Calculated properties

Hf₂GeSb (space group Cmcm)
functional: r²SCAN
cell volume per atom: 20.8 A^3/atom

Be4ZrN4 (space group I422)
functional: r²SCAN
theoretical minimum direct energy gap: 1.37 eV

YAlBr₆ (space group C2/c)
functional: r²SCAN
cell volume per atom: 40.6 A^3/atom

KCuTiS₃ (space group Cmcm)
functional: r²SCAN
incompressibility: 46 GPa